DFT results

formula	symmetry	case	method	remark	surface formation energy [J m⁻²]	expt.
Ti2TaFe	P4/mmm	(110) surface, 6.3 Å film	GGA-PBEsol	-	2.40	-
(010)-oriented La₄AuBr₅ surface	No. 12	8.1 Å thick film	PET-OMat-S (machine-learned potential)	-	0.42	-
(001)-oriented rutile-type SiO₂ surface	-	9.4 Å thick film	HSEsol	doubtful: it includes the strain energy of another functional's geometry	3.15	SiO2 (phase not stated): mean surface energy 0.3 J/m²
(110)-oriented TiAgZnIn surface	No. 99	8.4 Å thick film	r²SCAN+SOC	doubtful: it includes the strain energy of another functional's geometry	1.22	-
(100)-oriented Fe₈Pt surface	No. 139	8.6 Å thick film	GGA-PBEsol	-	2.79	-
(101̄1)-oriented Ba₄Zn₂In surface	No. 166	9.8 Å thick film	r²SCAN+SOC	-	0.29	-
ZrAuGa	P63mc	(11-20) surface, 4.4 Å film	r²SCAN	-	1.59	-
(010)-oriented K₂HOBr surface	No. 11	8.4 Å thick film	HSE	-	0.24	-
(010)-oriented Rb₂BaSn₂Se₄ surface	No. 12	8.5 Å thick film	r²SCAN	-	0.25	-
(110)-oriented MgRuGa surface	No. 107	9.0 Å thick film	GGA-PBEsol	-	1.62	-
YScIn2N4	P21/m	(010) surface, 6.6 Å film	r²SCAN+SOC	doubtful: it includes the strain energy of another functional's geometry	2.04	-
(101̄0)-oriented Ba₂LaAg₆ surface	No. 191	21.6 Å thick film	MACE-MPA-0 (machine-learned potential)	-	0.57	-
Pd2Zn3Al2	C2/m	(100) surface, 8.7 Å film	vdW-DF-cx	-	1.89	-
(110)-oriented BeHgS₂ surface	No. 122	3.8 Å thick film	r²SCAN	-	0.33	-
(110)-oriented Co₅Pt₄Ni₄ surface	No. 87	13.0 Å thick film	EAM (force field)	-	2.66	-
(101̄0)-oriented RhAl₂ surface	No. 189	6.1 Å thick film	optB88-vdW	doubtful: it includes the strain energy of another functional's geometry	1.69	-